DFT results

LiLa2TaO6 (space group P2_1/c, monoclinic) by r²SCAN → Li a-axis RMS displacement at 298 K 0.139 Å, u_rms(Li) along b at 298 K 0.140 Å, Li c-axis RMS displacement at 298 K 0.126 Å, La a-axis RMS displacement at 298 K 0.082 Å, u_rms(La) along b at 298 K 0.082 Å, La c-axis RMS displacement at 298 K 0.079 Å
Ca2La3Sb3O14 (space group R-3m, rhombohedral) by r²SCAN → O c-axis RMS displacement at 298 K 0.082 Å, rms thermal displacement of O atoms normal to the c axis at 298 K 0.078 Å
NiGa2TeO6 (space group C2/c, monoclinic) by r2SCAN+U → Te a-axis RMS displacement at 298 K 0.072 Å, u_rms(Te) along b at 298 K 0.066 Å, Te c-axis RMS displacement at 298 K 0.068 Å, O a-axis RMS displacement at 298 K 0.091 Å, u_rms(O) along b at 298 K 0.088 Å, O c-axis RMS displacement at 298 K 0.081 Å
Fe4OF6 (space group P42/nmc) by r2SCAN+U → Fe c-axis RMS displacement at 298 K 0.081 Å, rms thermal displacement of Fe atoms normal to the c axis at 298 K 0.090 Å, O c-axis RMS displacement at 298 K 0.085 Å, rms thermal displacement of O atoms normal to the c axis at 298 K 0.084 Å, F c-axis RMS displacement at 298 K 0.101 Å, rms thermal displacement of F atoms normal to the c axis at 298 K 0.110 Å
alunite (KAl3(SO4)2(OH)6) by r²SCAN → S c-axis RMS displacement at 298 K 0.066 Å, rms thermal displacement of S atoms normal to the c axis at 298 K 0.071 Å, O c-axis RMS displacement at 298 K 0.089 Å, rms thermal displacement of O atoms normal to the c axis at 298 K 0.086 Å
SrMgNi(PO4)2 (space group P-1, triclinic) by r2SCAN+U → Sr a-axis RMS displacement at 298 K 0.100 Å, u_rms(Sr) along b at 298 K 0.090 Å, Sr c-axis RMS displacement at 298 K 0.083 Å, Mg a-axis RMS displacement at 298 K 0.074 Å, u_rms(Mg) along b at 298 K 0.121 Å, Mg c-axis RMS displacement at 298 K 0.103 Å
CrNb3(PO4)6 (space group R3) by r2SCAN+U → Cr c-axis RMS displacement at 298 K 0.072 Å, rms thermal displacement of Cr atoms normal to the c axis at 298 K 0.067 Å, Nb c-axis RMS displacement at 298 K 0.066 Å, rms thermal displacement of Nb atoms normal to the c axis at 298 K 0.062 Å, P c-axis RMS displacement at 298 K 0.076 Å, rms thermal displacement of P atoms normal to the c axis at 298 K 0.069 Å
SrTa2O6 (space group C2/m, monoclinic) by r²SCAN → Sr a-axis RMS displacement at 298 K 0.114 Å, u_rms(Sr) along b at 298 K 0.078 Å, Sr c-axis RMS displacement at 298 K 0.084 Å, Ta a-axis RMS displacement at 298 K 0.064 Å, u_rms(Ta) along b at 298 K 0.057 Å, Ta c-axis RMS displacement at 298 K 0.069 Å
ZnPt3O6 (space group Cmmm, orthorhombic) by r²SCAN → O a-axis RMS displacement at 298 K 0.066 Å, u_rms(O) along b at 298 K 0.067 Å, O c-axis RMS displacement at 298 K 0.070 Å
Cu2AlBS4 (space group I-4, tetragonal) by r²SCAN → S c-axis RMS displacement at 298 K 0.079 Å, rms thermal displacement of S atoms normal to the c axis at 298 K 0.077 Å
AgTeO4 (space group P2_1/c, monoclinic) by r²SCAN → Ag a-axis RMS displacement at 298 K 0.085 Å, u_rms(Ag) along b at 298 K 0.077 Å, Ag c-axis RMS displacement at 298 K 0.072 Å, Te a-axis RMS displacement at 298 K 0.062 Å, u_rms(Te) along b at 298 K 0.053 Å, Te c-axis RMS displacement at 298 K 0.051 Å
Mn2VF6 (space group P42/mnm) by r2SCAN+U → Mn c-axis RMS displacement at 298 K 0.081 Å, rms thermal displacement of Mn atoms normal to the c axis at 298 K 0.096 Å, V c-axis RMS displacement at 298 K 0.076 Å, rms thermal displacement of V atoms normal to the c axis at 298 K 0.085 Å, F c-axis RMS displacement at 298 K 0.099 Å, rms thermal displacement of F atoms normal to the c axis at 298 K 0.125 Å